We ran r²SCAN on BiIrS in P21/c and found that its iridium electric field gradient (Vzz) is -6.56 ×10²¹ V/m² and its EFG asymmetry parameter η at the Ir site is 0.65.
We ran r²SCAN on VRh2Pt in Amm2 and found that its platinum electric field gradient (Vzz) is 3.98 ×10²¹ V/m² and its EFG asymmetry parameter η at the Pt site is 0.59.
When NiPt2Sn8 in P-1 is calculated with r²SCAN, the platinum electric field gradient (Vzz) is 10.2 ×10²¹ V/m² and the EFG asymmetry parameter η at the Pt site is 0.19.
When Rh2IrGe4 in C2/m is calculated with r²SCAN, the iridium electric field gradient (Vzz) is 21.6 ×10²¹ V/m², the EFG asymmetry parameter η at the Ir site is 0.43, the Ir quadrupolar coupling magnitude is 427 MHz and the maximum iridium nuclear quadrupole resonance (NQR) frequency is 220 MHz.
We ran r²SCAN on Ag2AuBi in P4/mmm and found that its gold electric field gradient (Vzz) is -2.75 ×10²¹ V/m², its EFG asymmetry parameter η at the Au site is 0.00, its Au quadrupolar coupling magnitude is 36.4 MHz and its maximum gold nuclear quadrupole resonance (NQR) frequency is 18.2 MHz.
We ran r²SCAN on Y3Mg3PtCuAg in P-6 and found that its platinum electric field gradient (Vzz) is 27.5 ×10²¹ V/m² and its EFG asymmetry parameter η at the Pt site is 0.00.
We ran r²SCAN on MnNiPtAl in I-4m2 and found that its platinum electric field gradient (Vzz) is 4.79 ×10²¹ V/m² and its EFG asymmetry parameter η at the Pt site is 0.00.
When CsNi2F6 in Fd-3m is calculated with r²SCAN+U, the cesium electric field gradient (Vzz) is 0.00 ×10²¹ V/m², the nickel electric field gradient (Vzz) is -0.27 ×10²¹ V/m², the EFG asymmetry parameter η at the Ni site is 0.00, the Ni quadrupolar coupling magnitude is 1.05 MHz and the maximum nickel nuclear quadrupole resonance (NQR) frequency is 0.526 MHz.
When Mg5Pd4Pt in P4/mmm is calculated with r²SCAN, the platinum electric field gradient (Vzz) is -3.65 ×10²¹ V/m² and the EFG asymmetry parameter η at the Pt site is 0.00.
When Nb3Ru3Ir2 in Pmmm is calculated with r²SCAN, the iridium electric field gradient (Vzz) is 3.59 ×10²¹ V/m², the EFG asymmetry parameter η at the Ir site is 0.71, the Ir quadrupolar coupling magnitude is 70.9 MHz and the maximum iridium nuclear quadrupole resonance (NQR) frequency is 38.3 MHz.
We ran r²SCAN on EuOsRhSi2 in I-4m2 and found that its osmium electric field gradient (Vzz) is 9.47 ×10²¹ V/m² and its EFG asymmetry parameter η at the Os site is 0.00.
When DyIrGe2 in Immm is calculated with r²SCAN, the iridium electric field gradient (Vzz) is -15.3 ×10²¹ V/m², the EFG asymmetry parameter η at the Ir site is 0.75, the Ir quadrupolar coupling magnitude is 302 MHz and the maximum iridium nuclear quadrupole resonance (NQR) frequency is 164 MHz.
We ran r²SCAN on Y3Ir2 in R-3c and found that its iridium electric field gradient (Vzz) is -18.7 ×10²¹ V/m², its EFG asymmetry parameter η at the Ir site is 0.00, its Ir quadrupolar coupling magnitude is 370 MHz and its maximum iridium nuclear quadrupole resonance (NQR) frequency is 185 MHz.
We ran r²SCAN on lithium osmate in R-3c and found that its osmium electric field gradient (Vzz) is 2.99 ×10²¹ V/m² and its EFG asymmetry parameter η at the Os site is 0.00.
We ran r²SCAN on RhIr2Zn5 in I4/mmm and found that its iridium electric field gradient (Vzz) is 17.5 ×10²¹ V/m², its EFG asymmetry parameter η at the Ir site is 0.18, its Ir quadrupolar coupling magnitude is 345 MHz and its maximum iridium nuclear quadrupole resonance (NQR) frequency is 173 MHz.
When Rh6IrPt in P4/mmm is calculated with r²SCAN, the iridium electric field gradient (Vzz) is -2.30 ×10²¹ V/m², the EFG asymmetry parameter η at the Ir site is 0.00, the Ir quadrupolar coupling magnitude is 45.3 MHz, the maximum iridium nuclear quadrupole resonance (NQR) frequency is 22.7 MHz, the platinum electric field gradient (Vzz) is 0.85 ×10²¹ V/m² and the EFG asymmetry parameter η at the Pt site is 0.00.